According to DFT (r2SCAN), zirconium at the Σ17 (530)[001] symmetric tilt boundary of bcc Mo (on a Mo site at a distance of 2.6 Å from the grain boundary plane, 1 solute atom per 0.87 nm² of boundary) (remark: this method missed its lab check) has an energy change on moving the solute from a substitutional site in bulk Mo to the segregation site of 0.17 eV.
At the r²SCAN+rVV10 level, the polar Pca2₁ phase of ZrO₂ with 3.12 cat.% Y and 3.12 cat.% Nb (stress-free, Zr₃₀YNbO₆₄ SQS supercell, one configuration) shows a V per cation of 33.98 Å³ and an average polar distortion amplitude per anion, measured from the fluorite positions of 0.286 Å.
According to DFT (PBEsol), ε-InNi (remark: not checked against measurements) has an AFS (sum of spin-up and spin-down) of 23.6 Å⁻², an average carrier speed at the Fermi level of 6.88 ×10⁵ m/s and an electronic density of states at the Fermi energy, N(EF) of 0.436 states/(eV atom).
According to LAK on r²SCAN geometries, crystalline InGaZnO₄ (R3m) at a substitutional Al doping level of 3.1×10²¹/cm³ (Ga-site fraction 25%) (crystalline, Ga and Zn in distinct layers, ordered neutral dopants, lattice constants fixed at pristine r2SCAN values, SOC neglected) (remark: the same calculation in HSE06 missed its lab check) has a theoretical doping-induced band gap change between the host-like band edges of 0.132 eV.
According to rev-vdW-DF2//r²SCAN+rVV10, the removal of one surface atom as NiCl2(g) on initially bare NiO(100), after replacing 0.7 O per nm² by 2 Cl each (1.38 nm² cell) (remark: not checked against measurements; an upper bound) has an energy of removal at the most favourable site found, using surface ligands where any are needed of 3.32 eV.
At the r²SCAN+rVV10//rev-vdW-DF2 level, the decomposition of adsorbed Mo(NH)F₂ to adsorbed MoF₂ and NH over the Mo/N-terminated (001) surface of β-Mo₂N (remark: the same calculation in rev-vdW-DF2 missed its lab check) shows an activation energy from the adsorbed reactant of 1.28 eV.
At the hybrid DFT (HSE06) level, an added O atom (bonded to 2 Si at 1.61 to 1.62 Å with an angle of 136°; 0.3 Å into the Si0.75Ge0.25 from the interface) at interstitial O (charge 0; 0.3 Å into the Si0.75Ge0.25 from the interface) in a stack of Si₀.₇₅Ge₀.₂₅(110)/SiO₂ heterostructure with the Si₀.₇₅Ge₀.₂₅ epitaxially strained to Si (remark: one small model of the interface) shows an IAO-derived net atomic charge q(O) in the ground state of -0.89 e.
According to harmonic transition-state theory on RPBE//rev-vdW-DF2, CHCHCHC(a) → CHCHCH(a) + C(a) on a tetragonal WSi₂(112) slab terminated by Si (remark: the surface itself rearranges; the barrier may be too low, as DFT didn't follow the whole path; a much lower path may exist) has a log10(kf/s⁻¹) at 200 °C of -3.3, a log10(kf/s⁻¹) at 300 °C of -0.4, a log10(kf/s⁻¹) at 400 °C of 1.6 and a log10 kb (s⁻¹ per site, unit coverages) at 300 °C of 6.6.
According to LAK, CaCu5 (space group P6/mmm) (r2SCAN structure) has a (ρ₀λ)_a, constant mean free path of 12.1 ×10⁻¹⁶ Ω m², a ρ₀λ product along c (constant mean free path approximation) of 6.74 ×10⁻¹⁶ Ω m² and a ρ0λ from the directionally averaged conductivity in the constant-mean-free-path approximation of 9.58 ×10⁻¹⁶ Ω m².
According to DD-RSH-CAM, interstitial W in CuAu-ordered GaAlAs2 (space group P-4m2) (an ordered alloy) (remark: a lower state may be missing; spin-orbit coupling matters here, and is left out; less sure for a partly filled d or f shell; a charge may not be stable; this method missed its lab check) has a (3+/2+) CTL above the VBM of 0.10 eV and a (3+/2+) CTL below the CBM of 1.93 eV.
At the CCSD(T)//ωB97X-D3(BJ) level, the gas-phase dissociative ionization e⁻ + GeH2FCl → GeH2Cl + F⁺ + 2 e⁻ (remark: not checked against measurements) shows a thermochemical threshold at 0 K of 22.77 eV.
According to RPBE-D3//r²SCAN+rVV10, C₂H₄ on the silanol-free α-quartz SiO₂(0001) surface terminated by Si–O–Si bridges (undissociated, 0.70 molecules/nm²) (remark: not checked against measurements) has a binding energy to the surface (negative if bound) of -0.20 eV.
At the HSE06-D3(BJ)//r²SCAN+rVV10 level, the etch reaction 1/2 In2O3(s) + 3 HCl(g) + pyridine(g) → InCl3(py)(g) + 1.5 H2O(g) (py = pyridine) of In₂O₃ (bulk) (space group Ia-3) (remark: only r2SCAN+rVV10 has a lab check's verdict) shows an overall reaction energy per atom removed of -1.74 eV.
At the hybrid DFT (HSE06) level, a regular Si-N bond near the interface of nitrided SiO2 on the polar faces of 4H-SiC (0.3 Å into the amorphous SiO2 from interface 1, the Si face, (0001), of 4H-SiC against nitrided SiO2, total charge 0, reaction: Si-N + H2 → Si-H + H-N) (remark: one path at one site in one model; more than one step, with one saddle converged; not checked against measurements) shows a ΔE‡ (forward) of 1.88 eV and a reverse barrier of 1.18 eV.
According to transition-state theory on RPBE//r²SCAN+rVV10, the reaction Ge2H6(g) + H* → GeH3* + GeH4(g) (exchange with a surface group; the molecule's Ge atom gives one of its own H atoms to the leaving group, and takes the surface's) at a surface Ge atom next to Si on H-covered Si(001)-2×1 (2.36 nm² cell) (remark: not checked against measurements) has a base-10 logarithm of the per-site rate (s⁻¹, per free site) of barrier crossing from the gas at 1 Torr and 400 °C of -8.9, a base-10 logarithm of the per-site rate (s⁻¹, per free site) of barrier crossing from the gas at 1 Torr and 600 °C of -6.1, a base-10 logarithm of the per-site rate (s⁻¹, per free site) of barrier crossing from the gas at 1 Torr and 800 °C of -4.2 and a base-10 logarithm of the per-site rate (s⁻¹, per free site) of barrier crossing from the gas at 1 Torr and 1000 °C of -2.9.
At the DFT (r2SCAN) level, a Zn atom (neighbours O at 1.91, 1.93, 1.96 and 2.00 Å; nearest metal Zn at 2.96 Å; 6.22 Å from the defect) at interstitial H (charge 0; as H on metal; nearest metals Zn at 1.6 Å, In at 2.0 Å, Zn at 2.5 Å, Zn at 2.7 Å and Ga at 3.0 Å) in a-InGaZnO₄ (remark: a learned potential made the glass; the structure isn't a minimum in HSE06; this form is never the stable one in HSE06) shows a Ns↑ − Ns↓ in the atom's PAW sphere of -0.001 electrons, a p-orbital spin population in the atom's PAW sphere of 0.000 electrons and an on-site d spin population (PAW sphere) of 0.010 electrons.
At the r²SCAN-D4//PBE0-D3(BJ) level, the gas-phase reaction CoMe(CO)4 → Co(CO)4 + Me shows a BDE at 298 K of 165.7 kJ/mol.
According to hybrid DFT (HSE06), the B–vacancy pair (B_Si–V_Si) in diamond cubic Si (space group Fd3̄m) (lowest formation energy configuration for each q) (remark: it may have changed its form) has a change in defect formation energy at -1% strain under uniaxial stress along [110] for charge state +1, most favorable orientation, Fermi level at the VBM of -83 meV.
At the HSE06 on r²SCAN geometries level, a Zn atom (bonded to 4 O; 3.57 Å from the defect) at interstitial H (charge +1; as a hydroxyl; nearest metals Ga at 2.4 Å, Zn at 2.5 Å, In at 2.5 Å, Zn at 2.7 Å and In at 2.7 Å) in amorphous In-Ga-Zn-O (In:Ga:Zn = 4:2:3) (remark: such values missed their lab check; a learned potential made the glass) shows a ⁶⁷Zn quadrupole coupling C_Q (eQV_zz/h) of 31.5 MHz.
According to DFT (r2SCAN), a Ga atom (bonded to 5 O at 1.92 to 1.99 Å) in a-Ga₂O₃ (no defects, quench #3) (remark: such values missed their lab check; a learned potential made the glass) has a quadrupole interaction constant C_Q of the ⁷¹Ga nucleus of 20.9 MHz and an asymmetry parameter of the nuclear quadrupole interaction of 0.32.
According to RPBE//rev-vdW-DF2, the reaction Ti(N(CH3)2)3(Cp)* + H* → Ti(N(CH3)2)2(Cp)* + HN(CH3)2* on Al-terminated Al3Ti(110) (remark: this method puts whole depositions too far uphill) has a ΔrE for separately adsorbed species of -1.16 eV.
According to HSE06 ΔSCF on r²SCAN geometries, an In atom (neighbours O at 2.15, 2.20, 2.21, 2.22, 2.36 and 2.39 Å; nearest metal In at 3.23 Å) in amorphous InZnO_x (In/Zn = 1/1) (no defects, quench #1) (remark: not checked against measurements; a learned potential made the glass) has an In 3d core-level binding energy shift relative to the In average in the defect-free film of 0.44 eV.
At the RPBE on r²SCAN geometries level, Cu on Si's site in NiSi (space group Pnma) (remark: not checked against measurements) shows a dissolution energy of Cu with elemental bulk Cu and Si as reference states of 0.92 eV.
At the optB88-vdW//rev-vdW-DF2 level, the reaction Ir(MeCp)(chd)* → Ir(cyclo[CH2CHCHCHCHCH])(MeCp)* + H* on Ir(111) precovered with 5.0 O per nm² (1.61 nm² cell, chd: 1,3-cyclohexadiene) (remark: the same calculation in rev-vdW-DF2 missed its lab check on clean surfaces' barriers; any barrier to entering the layer is left out) shows an ETS relative to the gas-phase reactant of -1.14 eV.
At the r²SCAN-D4//PBE0-D3(BJ) level, the gas-phase reaction WF4 + SiH4 → WHF3 + SiH3F (remark: not checked against measurements) shows a 298 K reaction enthalpy of 5.6 kJ/mol.
At the DFT (r2SCAN) level, polar orthorhombic (Pca2_1) Hf₀.₅Zr₀.₅O₂, Y on 12.5% of cation sites, Ti on 6.25% of cation sites, compensating O vacancies on 3.12% of O sites (0 GPa, one Hf₁₃Zr₁₃Y₄Ti₂O₆₂ quasirandom supercell, lowest of the unconstrained ferroelectric switching paths found, 32 formula units) (remark: not checked against measurements) shows a switching barrier Eb of 54.3 meV per formula unit.
According to PBE0-D3(BJ) on r²SCAN+rVV10 geometries, one CH4 molecule in amorphous organosilicate dielectric (SiCOH) averaging 0.67 methyl groups per silicon atom (simulated as Si₂₇C₁₈O₄₅H₅₄) (diffusion bottleneck in a single cell, its center 1.77 Å from the closest atom of the guest-free glass, closest contact d(H···H) = 2.15 Å) (remark: not checked against measurements; the glass is a bond-switching model; the gas only turns or shifts at the saddle; one of the path's saddles is unconfirmed, so the barrier may be too low; a lower path may be missing; the top is approximate, as no saddle converged) has a permeation barrier (highest point on the lowest-barrier path through the glass, relative to the free gas) of 0.15 eV and a diffusion barrier (highest point on the lowest-barrier path through the glass, relative to the lowest-energy site) of 0.39 eV.
At the DFT (r2SCAN) level, Lu-substituted GaN in the layered hexagonal phase, kept flat, with Lu at 8.33% cation-site occupancy (epitaxial constraint: wurtzite-phase (0001), biaxial strain +2%, single quasirandom configuration, Ga₄₄Lu₄N₄₈) (remark: not checked against measurements) shows a lattice parameter a of 3.293 Å and a c-axis lattice parameter of 4.902 Å.
According to PBEsol on rescaled r²SCAN geometries, a substrate-free layer, 0.84 nm thick, parallel to the (101̄0) plane of MoP (space group P6̄m2) (6-atomic-layer slab, asymmetrically terminated, topmost layer P) (remark: this method missed its lab check on elements' work functions) has a (Φ_top + Φ_bottom)/2 of 4.80 eV.
According to RPBE, interstitial He diffusion in rock-salt TiC (path: the lowest for long-range travel) (remark: not checked against measurements) has a lowest eigenvalue of the saddle-point elastic dipole tensor relative to the orientation-averaged ground state (positive for lattice expansion) of -7.1 eV, an intermediate principal component of the activation elastic dipole, saddle point minus orientation-averaged ground state (positive if it expands the crystal) of 5.8 eV and a largest principal value of the saddle-point elastic dipole tensor relative to the orientationally averaged ground-state dipole tensor (positive for lattice expansion) of 6.8 eV.
At the r²SCAN+rVV10 level, H2O adsorbed on a full inhibitor layer of aniline (bound by aniline → C6H6N* + ½ H2; 1.9 per nm²) on bare Ru(0001) (1.57 nm² cell) shows a Δμ per cell on adsorption (positive for positive end outward) of 0.10 e Å, a Φ(with adsorbate) − Φ(without adsorbate) of -0.11 eV, a zero-point energy correction to the adsorption energy of 0.09 eV and a harmonic-limit adsorption entropy at 250 °C, 1 bar of -159 J/(mol K).
At the DFT (r2SCAN) level, amorphous indium gallium zinc oxide (In:Ga:Zn = 10:1:1 in atomic ratio) with interstitial oxygen (site relaxing to a peroxide at q = 0, first O: d(O–In) = 2.29, 2.37 Å, second O: d(O–Zn) = 2.07 Å, d(O–In) = 2.18, 2.30 Å) (remark: a learned potential made the glass; not checked against measurements, and a related check on crystals missed; a single hole may be bound too weakly; one site in one model) shows a (0/−) CTL below the CBM of 0.65 eV, a (−/2−) CTL below the CBM of 0.42 eV, a (0/−) CTL above the VBM of 0.39 eV and a (−/2−) CTL above the VBM of 0.61 eV.